Simulation summary

ZrS3 (P21/m) (+1.5% uniaxial strain along [100]) was studied in rev-vdW-DF2, where its V/N equals 21.0 Å3/atom.